GaInSSe2 (Cc, #9), ε_biax = -1.5% in the (010) plane
functional: r2SCAN
remark: without LO-TO splitting
top zone-centre optical mode: 382 cm⁻¹

Al4As3BP2 (R3m, #160)
functional: r2SCAN
hole effective mass (harmonic mean over directions): 0.271 m_e

S5Se3Sn4 (P3m1, #156)
functional: rVV10
lattice parameter along the a axis: 7.625 angstrom
unit-cell parameter c: 5.930 angstrom
ρ_calc: 4.850 g/cm^3
average nearest-neighbor distance ⟨dNN⟩: 2.667 angstrom
mean interatomic distance between sulfur and its 3 nearest neighbouring atoms: 2.648 angstrom

AlCu2Rh (I4/mmm, #139)
functional: r2SCAN+rVV10
density of states within about 0.2 eV of the Fermi energy: 0.455 states/eV per atom
average electron speed at the Fermi level: 6.085 10⁵ m/s

3C-Ag
functional: r2SCAN
bulk resistivity at room temperature: 1.8 uOhm cm
measured: resistivity 1.62 μΩ cm (300 K, conductivity)

Ge2Rh2Ti (I4/mmm, #139), ε_biax = +2% in the (001) plane
functional: PBEsol
remark: without LO-TO splitting
top zone-centre optical mode: 342 cm⁻¹

AlBaIn (I4/mmm, #139)
functional: vdW-DF3-opt2
theoretical band gap Eg: 0.00 eV

BaF6Ti (Cmme, #67), cell parameters taken from BaZrF6
functional: HSE06
average nearest-neighbor distance ⟨dNN⟩: 2.057 angstrom
average of the 8 shortest interatomic distances from the Ti site: 2.055 angstrom

AsF2O6PSe (P3, #143)
functional: r2SCAN+D3(BJ)
highest Γ-point phonon frequency of the simulation cell: 1018 cm⁻¹
E_mix (ref. SeP2O6F2 and SeAs2O6F2, both P-3): 1.173 meV per atom

BeZn4S5 (I-4m2), +2.4% biaxial strain in the (001) plane
functional: PET-OMAD-S+D3(BJ) (machine-learned potential)
energy difference ΔE with respect to the unstrained lattice: 6.148 meV per atom
⟨σ∥⟩ (tension positive): 2.269 GPa

CaSb4Sr (P-1, #2), ε_biax = -0.5% in the (001) plane
functional: r2SCAN
density of states within about 0.4 eV of the Fermi energy: 0.252 states/eV per atom
energy difference ΔE with respect to the unstrained lattice: 0.385 meV per atom
⟨σ∥⟩ (tension positive): -0.403 GPa

Zr3TiO8 (P-43m), +0.8% biaxial strain in the (001) plane
functional: PBEsol
mean atomic volume: 10.9 Å³ per atom

MgO5Zn4 (I-4, #82)
functional: SevenNet-l3i5 (machine-learned potential)
single-crystal elastic constant C44: 64.83 GPa
isotropic Poisson ratio (VRH): 0.360
polycrystalline P-wave velocity: 6.085 km/s
transverse acoustic velocity vT in polycrystalline form: 2.849 km/s
ΘD (elastic): 413.0 K

Al2GaPSb2 (P3m1, #156), ε_biax = +3.6% in the (0001) plane
functional: HSE06
theoretical band gap Eg: 0.23 eV

cubic perovskite CaSnO3 (Pm-3m)
functional: r2SCAN
theoretical min. direct gap: 3.617 eV

AgCo3NbNi (R3m, #160), ε_biax = +0.75% in the (0001) plane
functional: CHGNet 0.3.0 (machine-learned potential)
energy difference ΔE with respect to the unstrained lattice: 1.214 meV per atom
⟨σ∥⟩ (tension positive): 1.914 GPa